Computed values

chalcopyrite BeSiAs2 | Boltzmann equation in r²SCAN | relative coherence contribution to the lattice thermal conductivity at 300 K (BTE, r2SCAN) 0.38 % | max/min LTC anisotropy at 300 K (DFT-r2SCAN + BTE) 1.01 | lattice thermal conductivity along the least conductive direction at 300 K (BTE, r2SCAN) 123.53 W m-1 K-1 | ⟨Γ/ω⟩ (phonon BTE, r2SCAN, 300 K) 0.21 % | r2SCAN direction-averaged lattice thermal conductivity κ_L at 300 K 124.0 W m-1 K-1
Tl3PbZrTe4I in No. 14 | Boltzmann equation in r²SCAN+rVV10 | relative coherence contribution to the lattice thermal conductivity at 300 K (BTE, r2SCAN) 38.02 % | max/min LTC anisotropy at 300 K (DFT-r2SCAN + BTE) 1.25 | lattice thermal conductivity along the least conductive direction at 300 K (BTE, r2SCAN) 0.46 W m-1 K-1 | ⟨Γ/ω⟩ (phonon BTE, r2SCAN, 300 K) 5.89 % | r²SCAN+rVV10 κ_l,avg at T = 300 K 0.51 W m-1 K-1
ZnGeTeO6 in No. 149 | Boltzmann equation in r²SCAN | relative coherence contribution to the lattice thermal conductivity at 300 K (BTE, r2SCAN) 3.23 % | max/min LTC anisotropy at 300 K (DFT-r2SCAN + BTE) 1.64 | lattice thermal conductivity along the least conductive direction at 300 K (BTE, r2SCAN) 5.38 W m-1 K-1 | ⟨Γ/ω⟩ (phonon BTE, r2SCAN, 300 K) 1.55 % | lattice thermal conductivity (κ_xx + κ_yy + κ_zz)/3 at 300 K (r2SCAN, BTE) 7.67 W m-1 K-1
rock-salt ScN | Boltzmann equation in r²SCAN | relative coherence contribution to the lattice thermal conductivity at 300 K (BTE, r2SCAN) 0.00 % | max/min LTC anisotropy at 300 K (DFT-r2SCAN + BTE) 1.00 | lattice thermal conductivity along the least conductive direction at 300 K (BTE, r2SCAN) 39.38 W m-1 K-1 | ⟨Γ/ω⟩ (phonon BTE, r2SCAN, 300 K) 1.30 % | lattice thermal conductivity (κ_xx + κ_yy + κ_zz)/3 at 300 K (r2SCAN, BTE) 39.38 W m-1 K-1; vs experimental value: thermal conductivity = 27.9 W/(m K) (cubic)
Cu2CdGeSe2S2 in C2 | Boltzmann equation in r²SCAN | relative coherence contribution to the lattice thermal conductivity at 300 K (BTE, r2SCAN) 2.70 % | max/min LTC anisotropy at 300 K (DFT-r2SCAN + BTE) 1.13 | lattice thermal conductivity along the least conductive direction at 300 K (BTE, r2SCAN) 3.45 W m-1 K-1 | ⟨Γ/ω⟩ (phonon BTE, r2SCAN, 300 K) 3.31 % | r2SCAN direction-averaged lattice thermal conductivity κ_L at 300 K 3.7 W m-1 K-1
SnONH in Pnma | Boltzmann equation in r²SCAN+rVV10 | relative coherence contribution to the lattice thermal conductivity at 300 K (BTE, r2SCAN) 0.75 % | max/min LTC anisotropy at 300 K (DFT-r2SCAN + BTE) 2.32 | minimum over directions of the lattice thermal conductivity (LTC) at 300 K using r²SCAN with a dispersion correction 17.74 W m-1 K-1 | mean fractional phonon linewidth ⟨Γ/ω⟩ at T = 300 K from vdW-corrected r²SCAN 0.8 % | lattice thermal conductivity (κ_xx + κ_yy + κ_zz)/3 at 300 K (r2SCAN, BTE) 25.72 W m-1 K-1
hexagonal tungsten bronze-type AlF3 | Boltzmann equation in r²SCAN | relative coherence contribution to the lattice thermal conductivity at 300 K (BTE, r2SCAN) 8.51 % | max/min LTC anisotropy at 300 K (DFT-r2SCAN + BTE) 1.54 | lattice thermal conductivity along the least conductive direction at 300 K (BTE, r2SCAN) 8.71 W m-1 K-1 | mean phonon Γ/ω (r2SCAN, 300 K) 1.2 % | r2SCAN direction-averaged lattice thermal conductivity κ_L at 300 K 10.73 W m-1 K-1; vs experimental value: AlF3 (phase not stated): thermal conductivity = 0.31 W/(m K) (cross-plane, 0.194-0.544 um film on sapphire)
Al2BiAs in No. 122 | Boltzmann equation in r²SCAN+rVV10 | relative coherence contribution to the lattice thermal conductivity at 300 K (BTE, r2SCAN) 0.51 % | max/min LTC anisotropy at 300 K (DFT-r2SCAN + BTE) 1.18 | lattice thermal conductivity along the least conductive direction at 300 K (BTE, r2SCAN) 17.16 W m-1 K-1 | ⟨Γ/ω⟩ (phonon BTE, r2SCAN, 300 K) 0.36 % | lattice thermal conductivity (κ_xx + κ_yy + κ_zz)/3 at 300 K (r2SCAN, BTE) 19.25 W m-1 K-1